SiO2 on Si0.75Ge0.25(110) with the in-plane lattice parameter of the Si0.75Ge0.25 fixed to that of Si, Si dangling bond (backed by three Si, a centre of the Pb family) near the interface, 0.9 Å into the Si0.75Ge0.25 from interface 1, total charge 0, reaction: Si• + H2 → Si-H + H by r2SCAN (remark: one path at one site in one model; the released atom ends up bonded, not free; the reactants have a lower arrangement; the products have a lower arrangement; the same calculation in HSE06 missed its lab check) → reaction energy (final less initial state) 0.16 eV
N dangling bond with three Ga back bonds close to the interface of Al2O3 on (0001) GaN, 1.1 Å into the GaN from interface 2, the N face, (000-1), of GaN against Al2O3, total charge +1, reaction: among the atoms of N-H + H on an anion, a step that breaks N-H and O-H and forms N-H, Al-O and O-H by r2SCAN (remark: one path at one site in one model; the reactants have a lower arrangement; not checked against measurements) → reaction energy (final less initial state) -0.92 eV
Si•(O₂Si) dangling bond near the Si(110)/SiO2 boundary, 1.4 Å into the amorphous SiO2 from interface 1, total charge 0, reaction: Si• + NH3 → Si-NH2 + H by RPBE (remark: one path at one site in one model; the released atom ends up bonded, not free; an end point may not be fully relaxed; the path dips below its end; not checked against measurements) → reaction energy (final less initial state) -0.39 eV
Si dangling bond (backed by two O and one Ge) near the interface of SiO2 on Ge(001), 1.1 Å into the amorphous SiO2 from interface 2, total charge +1, reaction: Si-H + H in a bond of the channel → bare Si + H2 by HISS (remark: one path at one site in one model; the bonds that change differ from those named; the same calculation in HSE06 missed its lab check) → reaction energy (final less initial state) -0.31 eV
a Si dangling bond (backed by two C and one N) near the interface of nitrided SiO2 on 4H-SiC(11-20), 0.6 Å into the 4H-SiC from interface 2, total charge 0, reaction: Si• + H2 → Si-H + H by RPBE (remark: one path at one site in one model; the end was held apart, and is no minimum; the same calculation in HSE06 missed its lab check) → reaction energy (final less initial state) 0.62 eV
O-vacancy defect near the interface of an amorphous SiO2 film on amorphous InGaZnO4, 0.8 Å into the amorphous InGaZnO4 from interface 1, total charge 0, reaction: among the atoms of the O vacancy + H2, a step that breaks Ga-H, In-O, In-O, In-Si and O-H and forms Ga-H, In-O, In-O and Si-H by r2SCAN (remark: one path at one site in one model; not checked against measurements) → reaction energy (final less initial state) -0.28 eV
threefold-coordinated As with a dangling bond (bonded to one Al, one Ga and one In) near the interface of Al2O3 on As-terminated (001) In0.5Ga0.5As, 1.0 Å into the In0.5Ga0.5As from interface 2, the lower As-terminated (001) face of In0.5Ga0.5As against Al2O3, total charge 0, reaction: As-H → bare As + H in a nearby bond by HISS (remark: one path at one site in one model; the bonds that change differ from those named; an end point may not be fully relaxed; the path dips below its end; the products have a lower arrangement; not checked against measurements) → reaction energy (final less initial state) 0.64 eV
three-coordinated Si defect (2 × Si, 1 × O neighbors) near the interface of Si(001) with a SiO2/HfO2 stack, SiO2 next to the Si, 0.5 Å into the Si from interface 4, the lower (001) face of Si against SiO2, total charge 0, reaction: Si-H + H2O → Si-OH + H2 by RPBE (remark: one path at one site in one model; the products have a lower arrangement; not checked against measurements) → reaction energy (final less initial state) 0.93 eV